Computed values

| compound | symmetry | system | theory | remark | result |
|---|---|---|---|---|---|
| tetragonal As1 Eu1 O4 | #88 | - | DFT (r2SCAN) | - | energy of formation -2.30 eV per atom |
| orthorhombic Zn(OH)2·H2O | #33 | - | r2SCAN+rVV10 | - | theoretical band gap 3.28 eV |
| orthorhombic Ba2IrH5 (barium iridium hydride) | #31 | - | DFT (r2SCAN) | - | volume 16.5 Å³ per atom |
| monoclinic Y4Ni2TlGe4 (yttrium nickel thallium germanide) | #12 | - | DFT (r2SCAN) | - | volume 20.0 Å³ per atom |
| tetragonal Ge1 Te2 Ti5 | #140 | - | DFT (r2SCAN) | - | net moment 0.12 μB per atom |
| orthorhombic Cs2 S2 Se1 | #36 | - | DFT (PBE) | - | energy of formation -0.84 eV per atom |
| KCuH2 | I4/mcm | - | r2SCAN+rVV10 | - | density 2.89 g/cm³; cohesive energy 2.50 eV/atom |
| orthorhombic CdInBr3 (cadmium indium bromide) | #63 | - | hybrid DFT (HSE06) | - | theoretical least direct gap 3.35 eV |
| tetragonal HoMo2Ru4Ge2 (holmium molybdenum ruthenium germanide) | #123 | - | DFT (PBE) | 4f levels left out | theoretical band gap 0.00 eV |
| tetragonal K1 Nb1 O6 Pb1 Tc1 | #129 | - | DFT (r2SCAN) | - | density 6.96 g/cm³; energy above competing phases -8 meV/atom; cohesive energy 5.49 eV/atom |
| trigonal intermetallic Ir2CuBe3 | #164 | no spin | DFT (r2SCAN) | - | volume 10.4 Å³ per atom |
| monoclinic intermetallic Ti2Ni5Pt | #12 | - | DFT (r2SCAN) | - | density 10.04 g/cm³; energy above competing phases 14 meV/atom; cohesive energy 5.34 eV/atom; states at Fermi level 0.19 per eV per atom |